DFT results

According to r²SCAN, Hf4RhIn [P4/mmm, #123] has a states at Fermi level with spin-orbit coupling of 0.57 per eV per atom.
At the r²SCAN+rVV10 level, Na3LiTh2Se6 [C2/m] shows a volume of 26.2 Å³/atom.
At the r²SCAN+U level, K2ScPuO6 [Fm-3m, #225] shows a nearest neighbours (Pu–O) of 2.00 Å, a nearest neighbours (Sc–O) of 2.11 Å and a nearest neighbours (K–O) of 2.91 Å.
At the r²SCAN+rVV10 level, C11H8N2S [P21, #4] shows an elastic constant (C46) of 1.4 GPa.
At the r²SCAN level, La6SnO12 [P-1, #2] shows a mean Bader charge (La) of 2.14 e, a mean Bader charge (Sn) of 2.53 e and a mean Bader charge (O) of -1.28 e.
According to r²SCAN, Mo3S3Br [R-3, #148] has a mean interband ε2 from 800 to 2500 nm of 6.0.
According to r²SCAN, MgPaSbO6 [P-31c, #163] has an electron density of states mass of 5.2 m_e, an effective density of conduction states at 300 K of 3e+20 per cm³, a distance to the next conduction band of 0.03 eV, a hole mass of 2.1 m_e, a hole density of states mass of 8.1 m_e and an effective density of valence states at 300 K of 5.8e+20 per cm³.
According to r²SCAN+rVV10, Y6SnGe2Te3 [C2/m, #12] has an interband ε2 (0.5 eV) of 9.9, an interband ε2 (0.75 eV) of 11, an interband ε2 (1 eV) of 13, an interband ε2 (1.25 eV) of 14, an interband ε2 (1.5 eV) of 14 and an interband ε2 (2 eV) of 11.
At the r²SCAN level, Mg2AgAuAs2 [Pm, #6] shows a states at the Fermi level of 0.051 per eV per atom.
At the r²SCAN+U level, MnSnSbO6 [C2/c, #15] shows an electron mass (at 20° from [101]) of 0.55 m_e, an electron mass (at 10° from [10−1]) of 2.4 m_e and an electron mass (along b) of 3.3 m_e.
According to r²SCAN+rVV10 shifted to the HSE06 gap, Cs2NaNdI6 [Fm-3m] has an onset of direct absorption at 10 per μm of 4.37 eV, a direct absorption at 589 nm of 0.00 per μm and an efficiency of an ideal solar cell 0.5 μm thick by direct absorption of 0.0 %.
According to r²SCAN, Ca2GaAl [P4/mmm, #123] has an interband ε2 (0.5 eV) of 6.5, an interband ε2 (0.75 eV) of 8.3, an interband ε2 (1 eV) of 7.2, an interband ε2 (1.25 eV) of 12, an interband ε2 (1.5 eV) of 19 and an interband ε2 (2 eV) of 13.
According to r²SCAN, Zr4Ga3 [P6/mmm, #191] has a plasma frequency of 4.10 eV, a rms Fermi velocity of 5.97 ×10⁵ m/s, a resistivity times mean free path of 18.8 ×10⁻¹⁶ Ω m², a lowest plasma frequency of 3.31 eV, a highest plasma frequency of 5.33 eV and a resistivity times mean free path along best axis of 11.9 ×10⁻¹⁶ Ω m².
According to r²SCAN, Ag2Au6Ga [Immm, #71] has an electrons per atom (filled shells, Ag 4d) of 9.9, a band centre from the Fermi level (filled shells, Ag 4d) of -4.23 eV, an electrons per atom (filled shells, Au 5d) of 9.7, a band centre from the Fermi level (filled shells, Au 5d) of -4.41 eV, an electrons per atom (filled shells, Ga 4s) of 1.4 and a band centre from the Fermi level (filled shells, Ga 4s) of -6.92 eV.
According to r²SCAN+U, RbGdNiO3 [Cmcm, #63] has a volume of 17.4 Å³/atom.
At the r²SCAN level, Sc3GeN [P4/mbm, #127] shows a wavelength (dip in reflectance) of 590 nm and a reflectance (dip in reflectance) of 34 %.
According to r²SCAN+rVV10, Cs2SrPbCl6 [Fm-3m, #225] has a computed band gap of 4.73 eV.
According to r²SCAN+U shifted to the HSE06 gap, K2FeP2O7 [P-421m] has a refractive index at 589 nm (across c) of 1.57 and a refractive index at 589 nm (along c) of 1.59.
At the r²SCAN level, HfNiRhZn [I-4m2] shows an elastic constant (C11) of 228 GPa, an elastic constant (C12) of 155 GPa, an elastic constant (C13) of 159 GPa, an elastic constant (C33) of 244 GPa, an elastic constant (C44) of 92.6 GPa and an elastic constant (C66) of 114 GPa.
According to r²SCAN, Ti4Te5S [C2/m, #12] has an elastic constant (C11) of 96.7 GPa, an elastic constant (C12) of 18.7 GPa, an elastic constant (C13) of 19.5 GPa, an elastic constant (C22) of 120 GPa, an elastic constant (C23) of 38.6 GPa and an elastic constant (C33) of 109 GPa.
At the r²SCAN+U level, BaNp(PO4)2 [C2/c] shows a field gradient Vzz (Ba) of -10.9 ×10²¹ V/m², a field gradient's asymmetry (Ba) of 0.32, a quadrupole coupling size (Ba) of 62.1 MHz, a highest NQR line (Ba) of 31.6 MHz, a field gradient Vzz (P) of -0.64 ×10²¹ V/m² and a field gradient's asymmetry (P) of 0.57.
At the r²SCAN level, Cu2AgAu [Fm-3m, #225] shows a permittivity at 633 nm (ε1) of -13 and a permittivity at 633 nm (ε2) of 5.5.
At the r²SCAN level, SrPtF5 [C2/c, #15] shows a colour CIELAB (L*) of 61, a colour CIELAB (a*) of 5, a colour CIELAB (b*) of 5 and a colour CIELAB (C*) of 7.
According to r²SCAN+rVV10, C12H16Cl2CuN8 [C2/c, #15] has an electrons per atom (filled shells, Cu 3d) of 9.3, a band centre from the valence band top (filled shells, Cu 3d) of -2.13 eV, an electrons per atom (filled shells, C 2p) of 2.9, a band centre from the valence band top (filled shells, C 2p) of -4.66 eV, an electrons per atom (filled shells, N 2p) of 3.4 and a band centre from the valence band top (filled shells, N 2p) of -5.48 eV.